{"formula": "Dy3CdC", "sg": "Pm-3m", "xc": "r2SCAN+rVV10", "dysprosium d-orbital projected density of states at the Fermi energy [per eV per Dy atom]": 0.72}